Simulation summary

We ran r2SCAN+rVV10 on Y$_{3}$SbTe$_{2}$ (P$\bar{3}$m1, No. 164) and found that its interband ε2 (0.5 eV) is 3.3, its interband ε2 (0.75 eV) is 1.2, its interband ε2 (1 eV) is 0.89, its interband ε2 (1.25 eV) is 0.89, its interband ε2 (1.5 eV) is 1.1 and its interband ε2 (2 eV) is 3.4.

We ran r2SCAN on AgHgSF (Pmma, No. 51) and found that its nearest neighbours (Hg–S) is 2.35 Å and its nearest neighbours (Ag–F) is 2.40 Å.

We ran r2SCAN on Sn-119 Moessbauer spectrometry of Tl$_{3}$Mn$_{2}$SnF$_{9}$ (P$\bar{3}$m1, No. 164) and found that its isomer shift against CaSnO3 or SnO2 (Sn) is 4.42 mm/s, its quadrupole splitting (Sn) is 0.25 mm/s, its field gradient Vzz (Sn) is -3.07 ×10²¹ V/m² and its field gradient's asymmetry (Sn) is 0.00.

We ran r2SCAN+rVV10 on xilingolite (Pb$_{3}$Bi$_{2}$S$_{6}$) and found that its electron density of states mass is 0.44 m_e, its effective density of conduction states at 300 K is 7.3e+18 per cm³, its distance to the next conduction band is 0.36 eV, its hole mass is 0.64 m_e, its hole density of states mass is 0.72 m_e and its effective density of valence states at 300 K is 1.5e+19 per cm³.

We ran r2SCAN+rVV10 on BaGdAgSeS$_{2}$ (Cmcm, No. 63) and found that its mean Bader charge (Ag) is 0.17 e, its mean Bader charge (Ba) is 1.49 e, its mean Bader charge (Gd) is 1.90 e, its mean Bader charge (Se) is -1.09 e and its mean Bader charge (S) is -1.23 e.

When Ni$_{4}$PdPt$_{4}$ (I4/mmm, No. 139) is calculated with r2SCAN, the field gradient Vzz (Pd) is 2.91 ×10²¹ V/m², the field gradient's asymmetry (Pd) is 0.00, the quadrupole coupling size (Pd) is 46.4 MHz and the highest NQR line (Pd) is 13.9 MHz.

We ran r2SCAN+rVV10 on CuS$_{2}$Br (P2$_{1}$/c, No. 14) and found that its energy of formation is -0.25 eV/atom.

We ran r2SCAN on Hf$_{3}$Ru$_{4}$Sb (R$\bar{3}$m, No. 166) and found that its magnetisation is 0.081 T and its spin polarisation at Fermi level is 90 %.

We ran HSE06 on RbPaSe$_{2}$Cl (P2$_{1}$/m, No. 11) and found that its calculated least direct gap is 2.34 eV.

When K3Ac3PaS8 (R-3m) is calculated with r2SCAN+rVV10, the field gradient Vzz (K) is -1.00 ×10²¹ V/m², the field gradient's asymmetry (K) is 0.43, the quadrupole coupling size (K) is 1.45 MHz, the highest NQR line (K) is 0.750 MHz, the field gradient Vzz (Ac) is 20.1 ×10²¹ V/m² and the field gradient's asymmetry (Ac) is 0.32.

We ran r2SCAN on Sc$_{2}$H$_{4}$S (R$\bar{3}$m, No. 166) and found that its wavelength (dip in reflectance) is 650 nm and its reflectance (dip in reflectance) is 27 %.

When CoNi3 (P4/nmm) is calculated with r2SCAN, the energy of formation is 0.00 eV/atom.